First-principles data

Calculations on Ni(PF<sub>3</sub>)<sub>4</sub> on Ni/Si-terminated NiSi(111) with optB88-vdW//rev-vdW-DF2 (remark: the same calculation in rev-vdW-DF2 missed its lab check) yield an adsorption energy E<sub>ads</sub> (negative = bound) of -0.73 eV and a formation energy (reference phases: Ni(s), HF(g), PH<sub>3</sub>(g), H<sub>2</sub>(g)) of -8.79 eV.
With r2SCAN on HSE06 geometries, we obtain for a pair made of a substitutional B impurity at the Si site and a substitutional B impurity at the Si site in 4H-silicon carbide (P6<sub>3</sub>mc, No. 186) (4H polytype, charge -1, spin 1/2, on the hexagonal site of Si and the hexagonal site of Si, about C1 symmetry, nucleus: C with 4 Si at 1.88 to 1.89 Å, 2.95 Å from the atom with the most spin) (remark: in a test radical the isotropic part was over 25% off the all-electron value) an isotropic ¹³C hyperfine coupling constant of 14.3 MHz and a ¹³C anisotropic hyperfine parameter b (A∥ = a + 2b) of 3.77 MHz.
With r2SCAN + Landauer transport, we obtain for the (10-14)[1-210] symmetric tilt grain boundary in AlB2-type TiB2 (remark: this method missed its lab check on pure metals' clean boundaries) an ASR (area-specific resistance) of 5.24 fΩ m², a 1 − T̄ (T̄ = mean electron transmission probability) of 61.3 % and an area-normalized Landauer conductance of 0.1170 ×10¹⁵ S/m².
With vdW-DF2, we obtain for Hf(NMe2)4 adsorbed on Ru(0001), with a quarter layer of O in hcp hollows (2×2) (coverage 0.99 per nm², intact) (remark: not checked against measurements) an adsorption energy (negative if bound) of -1.83 eV.
Calculations on layered hexagonal phase of AlN with a boron cation fraction of 8.33%, constrained to stay flat (lattice-matched in plane to wurtzite (0001), biaxially strained by +1%, one SQS supercell (Al<sub>44</sub>B<sub>4</sub>N<sub>48</sub>)) with r2SCAN (remark: the same calculation in HSE06 missed its lab check) yield a computed bandgap (counting any defect levels) of 4.07 eV.
Calculations on N2O adsorbed on amorphous InGaZnO4 with 6.9 OH per nm² (coverage 0.86 per nm², intact) with r2SCAN+rVV10 (remark: one small patch, and a learned potential made the glass; the surface is metastable, as it has a lower form) yield a min. nonbonded d(O···Ga), O in adsorbate, Ga in surface of 2.75 Å, a maximum adsorption-induced N–N bond length change of -0.004 Å and a maximum adsorption-induced N–O bond length change of 0.003 Å.
Calculations on the gas-phase reaction Zn(acac)2(PH3) → Zn(acac)2 + PH3 (acac: acetylacetonato) with r2SCAN-D4//PBE0-D3(BJ) (remark: not checked against measurements; a ligand is only loosely held) yield a reaction enthalpy for bond cleavage at 298 K of 10.8 kJ/mol.
Calculations on a Ga atom (bonded to 5 O; 3.99 Å from the defect) at interstitial H (charge -1; as H on metal; nearest metals Ga at 1.5 Å, Zn at 2.6 Å, Ga at 3.0 Å, Ga at 3.0 Å and Ga at 3.1 Å) in amorphous In-Ga-Zn-O (In:Ga:Zn = 1:3:2) with LAK on r2SCAN geometries (remark: such values missed their lab check; a learned potential made the glass; usually not the lowest form at this charge) yield a ⁷¹Ga quadrupolar coupling constant C_Q of -12.7 MHz.